{"formula": "perovskite-phase SrTiO₃ with 1 magnesium and 2 niobium co-substituted for titanium in every 8 formula units", "case": "lowest-energy config. found, stress = 0, SG P1, pseudocubic a ≤ b ≤ c", "xc": "PBEsol on r2SCAN+rVV10 geometries", "remark": "this method missed its lab check; its symmetry isn't settled", "high-frequency dielectric constant along a": 5.70, "b-axis optical permittivity": 5.69, "high-frequency dielectric constant along c": 5.58}